DFT-HSE06 run on Mg2SeS (space group I-42d) finished: calculated band gap = 3.96 eV